BeSeO₄ (space group I-4) by DFT (PBEsol) => lowest optical phonon at the zone centre (negative if imaginary) 166.9 cm⁻¹, mean electronic relative permittivity 2.793, long-wavelength refractive index (mean over directions) 1.671, birefringence (extraordinary less ordinary index) 0.028 [lab value: BeSeO4 (phase not stated): refractive index 1.542 (at 589 nm, only one index listed)]